amorphous ternary oxide containing indium and zinc in a mole ratio of 5 to 1, Zn atom (bonded to 4 O; 2.24 Å from the defect) at interstitial H (charge -1; as a hydroxyl; nearest metals Zn at 2.2 Å, In at 2.3 Å, In at 2.6 Å, In at 2.8 Å and In at 3.4 Å) by r²SCAN (remark: such values missed their lab check; a learned potential made the glass; it may ionize in a larger cell; metals trap two of the electrons, and in HSE06 such forms are almost never as stable as charge +1) => ⁶⁷Zn C_Q -21.1 MHz, EFG asymmetry parameter η 0.54
CH2NH(a) → CH2(a) + NH(a) at the Al-terminated Ni2Al3(10-11) surface by rev-vdW-DF2 (remark: this method missed its lab check) => activation energy (Ea) relative to the adsorbed reactant state 1.38 eV, transition-state energy relative to the gas-phase reactant -1.24 eV
β-Si3N4(0001) surface terminated with 6.0 NH2 and 6.0 NH per nm², gain peak (mostly the symmetric N-H stretch of hydrogen-bonded NH2 bonded to Si) in the infrared difference spectrum (after less before, reacting groups only, field normal to the surface, 20 cm-1 line width) of the step N-H* + Si(nPr)(OMe)3 → N-Si(nPr)(OMe)2* + MeOH, lateral cell size 1.5 nm² by r2SCAN+rVV10 (remark: such values missed their lab check in r2SCAN+rVV10; the product may have lower forms) => ν̃_harm 3470 cm-1
orthorhombic Pca2_1 Hf0.5Zr0.5O2 with La and Gd on 6.25% and 6.25% of the cation sites and compensating V_O on 3.12% of the O sites, fully relaxed, one Hf14Zr14La2Gd2O62 SQS, lowest unconstrained polarization switching pathway found for 32 f.u. by LDA (remark: not checked against measurements) => switching barrier Eb 76.8 meV per formula unit
interstitial H near the interface of HfO2 on GaN(0001), 4.6 Å into the amorphous HfO2 from interface 2, the N face, (000-1), of GaN against HfO2, bonded to 1 O at charge +1, bonded to 3 Hf at charge -1 by TASK (remark: one site in one model; one charge is only metastable; the H stays a proton, with its electrons on the stack's own atoms; not converged with the cell's size; the same calculation in HSE06 missed its lab check) => defect transition level (+1/0) above EV of GaN 3.65 eV
amorphous ternary oxide containing gallium and zinc in a mole ratio of 1 to 1, Ga atom (bonded to 4 O at 1.82 to 1.88 Å) (the 2nd highest in coupling of 3 such), no defects, quench #5 by r²SCAN (remark: such values missed their lab check; a learned potential made the glass) => ⁷¹Ga quadrupole coupling constant (C_Q) 8.2 MHz, EFG asymmetry parameter η 0.58
rutile GeO2 (P42/mnm) with Si at 6.25% of the Ge positions and a dopant density of 2.2 × 10²¹ /cm³, periodic neutral impurities, r2SCAN lattice of the undoped host, spin-orbit coupling neglected by LAK on r2SCAN geometries (remark: the same calculation in HSE06 missed its lab check) => calculated shift in bandgap energy from the undoped to the doped crystal (host-like band edges) -0.006 eV
the reaction cod* → cyclo[CH2CH2CHCHCH2CHCHCH]* + H* on Pt(111), cod: 1,5-cyclooctadiene by rev-vdW-DF2 (remark: this method missed its lab check) => activation energy (Ea) relative to the adsorbed reactant state 0.67 eV, transition-state energy relative to the gas-phase reactant -1.54 eV
clean m-ZrO2(-111), Cl atom (bonded to Ta, and to Zr of the surface; one of 2 alike) of intact adsorbed TaCl5, surface concentration Γ = 0.75 nm⁻² by PBEsol ΔSCF on r2SCAN+rVV10 geometries (remark: its lab check passed, but had no case like this) => EB(Cl 2p3/2) (adsorbate-free surface E_vac = 0, calibrated to one experimental line) 203.88 eV
Si (silicon), Pt_{Si}-Se_{Si}, charge 0, spin 1, about C3v symmetry, nucleus: Pt with 3 Si at 2.31 to 2.32 Å and 1 Se at 2.50 Å, part of the defect and with the most spin by PBEsol on HSE06 geometries (remark: transition-metal guests' couplings missed their lab check; the ground state is unsure; a mean over unlike nuclei or directions; not a gapped ground state in this method; sensitive to the k-mesh; rough, as it's sensitive to the k-mesh; the orbital term is left out, and may be large) => axial component (A∥ − A_iso)/2 of the ¹⁹⁵Pt hyperfine tensor -54.1 MHz
model 3 of the (Si2O)≡Si• dangling bond near the Si(001)/SiO2 interface, 0.7 Å into the Si from interface 2, total charge 0, reaction: Si-H + HF → Si-F + H2 by r2SCAN+rVV10 (remark: one path at one site in one model; an end point may not be fully relaxed; not checked against measurements) => EIS − [E(neutral passivated site) + E(HF, gas)] -0.17 eV, E(TS) w.r.t. isolated passivated site (q = 0) + gas-phase HF 1.05 eV, ΔE(∞), reactants and products each at infinite separation -1.20 eV
adsorbate-free Rh(111), band of the antisymmetric C-H stretch of CH3 bonded to Al (2 modes per cell) at the reacting site before the step Cl* + AlMe2* → AlMe2Cl (earlier: AlMe2Cl monomer dissociates at its bond to Cl), lateral cell size 1.0 nm² by rev-vdW-DF2 (remark: not checked against measurements) => integrated IR absorption intensity per cell, polarised along the surface normal 0.2 km/mol
amorphous InGaZnO4, one N2 molecule, at one cell's lowest site, centred 2.47 Å from the nearest atom of the undisturbed glass, closest contact N to Zn 2.47 Å, at rest by r2SCAN+rVV10 (remark: a learned potential made the glass) => Bader charge q_mol of the molecule -0.11 e, bond length r of the molecule 1.116 Å, maximum atomic displacement of the glass 0.24 Å, E_strain (glass) 0.16 eV
transition state of the gas-phase abstraction Ru(Me-amd)2(CO)2 + OH → Ru(CH3NC(CH2)NCH3)(Me-amd)(CO)2 + H2O, doublet path; Me-amd: N,N'-dimethylacetamidinate by ωB97X-D3(BJ) => absolute value of the imaginary frequency 1092 cm-1, Hirshfeld partial charge summed over the first reactant's atoms 0.08 e, excess of spin-up over spin-down electrons on the first reactant's atoms 0.37
amorphous ternary oxide containing indium and zinc in a mole ratio of 1 to 2, H on metal at an O vacancy holding one H (charge -1; with two electrons trapped on metals) by HSE06 on r2SCAN geometries (remark: such values missed their lab check, which had only other elements; a learned potential made the glass; most sites may ionize in a larger cell; some sites include a lasting rearrangement of the glass; most sites are probably less stable than at charge +1) => ²H NQCC magnitude abs(C_Q), averaged over the 10 sites where it is bonded to 2 Zn 0.059 MHz
InP (indium phosphide), C_{P}-C_{P}, minimum-energy configuration at every charge state by DD-r2SCAN => algebraically smallest eigenvalue of Pij, the elastic dipole tensor, in the +2 charge state with EF at the valence-band edge (positive if the crystal expands) -4.4 eV, second-largest principal value of the elastic dipole tensor Pij at q = +2 with the Fermi level at the valence band edge (positive sign for expansion) -1.5 eV, highest principal component of the elastic dipole tensor, P_max (charge state +2, Fermi level at the valence band maximum, positive for expansion of the host) -0.4 eV
W (space group Pm-3n), Ir migration by the interstitial mechanism by r²SCAN => Bader charge of Ir in the lowest-energy configuration -1.47 e, μ(Ir) in the lowest-energy state 0 μ_B, defect-induced volume change upon relaxation, lowest-energy state 23.5 Å³, shortest Ir-W distance in the lowest-energy state 2.35 Å
RuSi (ruthenium monosilicide) (space group Pm-3m, No. 221), Al dissolved, element-rich limits at μi = μi(pure element) or where a vacancy formation energy reaches zero, other compounds neglected by optB86b-vdW on r2SCAN geometries (remark: the same calculation in r2SCAN missed its lab check; may not be converged with the cell's size; this route is in doubt) => Ru-rich equilibrium activation enthalpy of diffusion via V_Ru, with its most stable site as the zero of energy 8.30 eV, Si-rich equilibrium activation enthalpy of diffusion via V_Ru, with its most stable site as the zero of energy 6.49 eV
bixbyite indium oxide (space group Ia-3, No. 206), Se_{O}, total spin moment of 1 μB in the +1 charge state and 0 μB in the 0 charge state by HISS + one-dimensional multiphonon theory with HSE06 coupling (remark: one charge is never the lowest (negative U); other routes probably dominate; such values missed their lab check badly, and real capture can be far faster) => direct MPE electron capture cross section at room temperature (initial charge +1) 3.3e-15 cm²
α-cristobalite SiO2(101) with a single-silanol density of 4.9 nm⁻², band of the C-H stretch of CH bonded to two C and Hf (4 modes per cell) at the reacting site after the step O-H* + Hf(MeCp)2Me(OMe) → O-Hf(MeCp)Me(OMe)* + MeCpH, lateral cell size 1.6 nm² by rev-vdW-DF2 (remark: such values missed their lab check in r2SCAN+rVV10; the product may have lower forms) => mean harmonic wavenumber weighted by IR intensity 3126 cm-1
amorphous oxide with a metal composition of In:Ga:Zn = 10:1:1, O atom (bonded to 4 In; to 3 In without the defect; 3.27 Å from the defect) at an O vacancy (charge 0; the missing O was bonded to 2 In and 1 Ga; nearest metals In at 1.7 Å, Ga at 1.8 Å, In at 2.6 Å, Zn at 3.7 Å and Ga at 3.8 Å) by r²SCAN (remark: not checked against measurements; a learned potential made the glass; with the core hole its sign may differ) => initial-state O 1s binding energy relative to the average for oxygen in the defect-free film -0.36 eV, ΔEB(O 1s, initial state) with respect to the same site in the defect-free cell -0.04 eV
H-containing amorphous SiOCN (11 at.% H, simulated as Si40O40N18C10H14), reaction Si-N + H2S → Si-SH + H-N of one molecule with one Si-N bond, at one 1.74 Å bond picked for a low transition state, with the attacked Si bonded to 1 O, 1 N and 2 C, and the leaving N to 1 H and 2 Si at angles of 113° and 121° to the bond by r2SCAN+rVV10 (remark: this method missed its lab check on reaction energies; the glass is a bond-switching model; the attacked bond doesn't fully break) => free energy change of the reaction at 25 °C with every gaseous species at 1 bar 0.83 eV, free energy change of the reaction at 400 °C with every gaseous species at 1 bar 1.44 eV, free energy change of the reaction at 900 °C with every gaseous species at 1 bar 2.21 eV
OH/Si-covered δ-Ni2Si(100) (b < a < c, Ni-terminated, 13.4 Si/nm²), simulation cell of 1.05 nm² in the surface plane by rev-vdW-DF2 (remark: this method missed its lab check on clean surfaces; the surface itself rearranges) => formation energy w.r.t. H2O(g) + H2(g) -1.49 eV, change in adsorption energy relative to the clean surface (positive = weaker binding) -0.83 eV
reaction 2 MoCl5(g) + 5/2 N2H4(g) → Mo2N(s) + 2 N2(g) + 10 HCl(g) by rev-vdW-DF2 (remark: this method missed its lab check, putting depositions too far uphill) => E_elec(products) − E_elec(reactants) -0.33 eV, Gibbs free energy change at 200 °C for gaseous reactants and products each at 1 bar -6.15 eV, Gibbs free energy change at 300 °C for gaseous reactants and products each at 1 bar -7.11 eV, Gibbs free energy change at 400 °C for gaseous reactants and products each at 1 bar -8.09 eV